First-principles data

r2SCAN meta-GGA predicts that UCo$_{4}$B (P6/mmm) has an electrons per atom (filled shells, U 6d) of 3.1, a band centre from the Fermi level (filled shells, U 6d) of -3.32 eV, an electrons per atom (filled shells, U 5f) of 2.9, a band centre from the Fermi level (filled shells, U 5f) of -1.14 eV, an electrons per atom (filled shells, Co 3d) of 7.8 and a band centre from the Fermi level (filled shells, Co 3d) of -2.38 eV. r2SCAN meta-GGA predicts that YHf$_{3}$F$_{15}$ (P$\bar{1}$) has a calculated least direct gap of 7.35 eV and a calculated band gap with spin-orbit coupling of 7.31 eV. r2SCAN meta-GGA predicts that Sr$_{2}$Rh$_{4}$AuSn$_{3}$ (P$\bar{4}$m2) has an interband ε2 (3 eV) of 9.4 and an interband ε2 (5 eV) of 4.6. r2SCAN meta-GGA gives Y$_{2}$AsSe (R$\bar{3}$m) a wavelength (dip in reflectance) of 680 nm and a reflectance (dip in reflectance) of 4 %.